oxidation of the Si-Si bond in the silicon cluster model SiH(SiH3)F-SiH3 by aqueous H2O2/HF, stepwise oxidation by 1 molar preassociated etchant with 3 added explicit waters by ωB97M-V/C-PCM//B3LYP-D4 (remark: this method missed its lab check; in ωB97M-V/SMD it lies below a neighboring minimum, so is no barrier from that side) → Gibbs free energy difference ΔG at 25 °C of transition state 1 (Si-O formation accompanied by H transfer) with respect to the sum of the isolated reactants 48.5 kJ/mol
HfO2 in the tetragonal P42/nmc structure with Gd replacing 12.5% of the cations and F replacing 6.25% of the anions, no applied stress, one SQS realization with cell contents Hf28Gd4O60F4 by HSE06 (remark: not checked against measurements; the tetragonal cell is distorted, and is tetragonal only on average) → shortest pseudocubic lattice parameter 5.125 Å, intermediate axis length of the pseudocubic unit cell 5.143 Å, longest pseudocubic axis 5.220 Å